First-principles data

Formula & Space group & Case & Theory & Remark & Result \\
\hline
orthorhombic Ca$_{5}$Sn$_{2}$Sb & Fmmm, No. 69 & Pb dopant on a Sn site, 1 in 8 & rev-vdW-DF2 & doubtful: it includes the strain energy of another functional's geometry & substitution energy 0.45 eV \\
triclinic Zn$_{2}$In$_{2}$GaGe & P1, No. 1 & - & DFT-HSE06 & - & mean atomic volume 20.5 A^3/atom \\
cubic ScCo$_{2}$ & Fd$\bar{3}$m, No. 227 & neutral vacancy on the Co sublattice, 24-atom cell & DFT-PBEsol & - & DOS near E$_{F}$ (about ±0.4 eV) 1.175 states/eV per atom; spin polarization near the Fermi level -31.74 %; total magnetization of the cell 10.5 μB; maximum local spin moment 0.930 μB \\
tetragonal Ti$_{2}$MoAl$_{5}$ & P4/mmm, No. 123 & Nb dopant on a Ti site (site 2 of 2), 1 in 8 & DFT (LDA) & - & DOS near E$_{F}$ (about ±0.4 eV) 0.735 states/eV per atom \\